First-principles data

SrPd4In6 [I-42m, no. 121]; r2SCAN; volume 22.5 Å³ per atom